a-InGaZnO4 obtained at a quenching rate of 270 K ps⁻¹, In atom (bonded to 5 O at 2.09 to 2.17 Å), undefected host, quenched structure no. 5 | r²SCAN with semicore states (remark: such values missed their lab check, which had only other elements; a learned potential made the glass) | ¹¹⁵In quadrupole coupling C_Q (eQV_zz/h): 263 MHz